r2SCAN+rVV10 gives O3 adsorbed on bare Ti(0001) (coverage 0.84 per nm², reacted: split into 3 × O (on Ti), 2 O-O bonds opened) (remark: the slab's magnetism is unchecked; the slab's magnetism is probably much exaggerated) a Δφ upon adsorption of 0.13 eV and a magnitude of the net Hirshfeld spin moment on the adsorbate of 0.03 μB.